When the complex formed by a lutetium-on-hafnium substitution and a silicon-on-hafnium substitution in monoclinic HfO₂ (space group P2₁/c, No. 14) is calculated with HSE06 (remark: some electrons of Lu_Hf–Si_Hf(-2) may be the host's own), the transition level ε(2-/1-) measured from the VBM is 4.97 eV and the transition level ε(2-/1-) measured down from the CBM is 0.71 eV.